First-principles data

Cs2AsCl5 in I4mm by DFT (r2SCAN) => atomic volume 35.0 Å³/atom